DFT results

Calculations on ScPb3Se4 in Pm-3m with revPBE (remark: doubtful) yield a density of electronic states g(E) within roughly 0.4 eV on either side of the Fermi level of 0.510 states/eV per atom. Calculations on bcc elemental potassium with r2SCAN+D4 yield a density of electronic states g(E) within roughly 0.4 eV on either side of the Fermi level of 0.706 states/eV per atom. Calculations on KBa in Pm-3m with optB88-vdW yield a density of electronic states g(E) within roughly 0.4 eV on either side of the Fermi level of 1.302 states/eV per atom and a ΔH_mix from the Im-3m end members K and Ba of 99.38 meV atom⁻¹. When Al (Fm-3m) is measured, the Young's modulus is 70.3 GPa (293 K). When Al (fcc, Fm-3m) is measured, the shear modulus is 25 GPa (298 K). With DFT (PBEsol), we obtain for Al (aluminium) in I4/mmm a density of electronic states g(E) within roughly 0.4 eV on either side of the Fermi level of 0.395 states/eV per atom, a G_H of 31.96 GPa, a Hill Young's modulus E_H of 84.88 GPa, an elastic stiffness constant C11 of 134.3 GPa, an elastic stiffness constant C12 of 55.47 GPa and an elastic stiffness constant C13 of 62.35 GPa. Calculations on rock-salt columbium carbide with PBEsol+SOC yield a density of electronic states g(E) within roughly 0.4 eV on either side of the Fermi level of 0.361 states/eV per atom. With DFT-LDA, we obtain for Sc3RhAu2 in P-3m1 a density of electronic states g(E) within roughly 0.4 eV on either side of the Fermi level of 0.701 states/eV per atom. Calculations on W (wolfram) with DFT (PBE) yield a density of electronic states g(E) within roughly 0.4 eV on either side of the Fermi level of 0.483 states/eV per atom. With DFT (PBE), we obtain for AlB2-type niobium diboride a density of electronic states g(E) within roughly 0.4 eV on either side of the Fermi level of 0.340 states/eV per atom.